a-SiO2, surface OH number density = 4.1 per nm², etch step (*O)2SiF2 + HF(g) → (*O)SiF3 + *OH (HF breaking the Si-O back bond; once the site has reacted with 1 HF), initial bond lengths at one Si site: Si–F 1.57 and 1.57 Å, Si–O 1.61 and 1.61 Å, cell area 1.45 nm²
functional: rev-vdW-DF2//r2SCAN+rVV10
remark: not checked against measurements; one patch of a glass that a learned potential made; one site of one small amorphous model; the surface is metastable, as it has a lower form
adsorption energy of the unreacted molecule (negative = exothermic): -0.69 eV
ΔE_rxn (separated reactants → product): -0.50 eV
reaction energy ΔE = E(product) − E(separated reactants), most favorable site found: -0.58 eV

(2×1)-reconstructed Si(100) surface with each dimer atom capped by a single F, etch step (*Ge)(*Si)(*SiF)SiF + HF(g) → (*Si)(*SiF)SiF2 + *GeH (HF breaking the Si-Ge back bond; Ge in place of one of the site's Si neighbours), 1.18 nm² surface cell
functional: HSE06-D3(BJ)//r2SCAN+rVV10
remark: not checked against measurements
adsorption energy of the pre-reaction complex (negative if exothermic): -0.30 eV
ΔE (separated reactants → product): -0.41 eV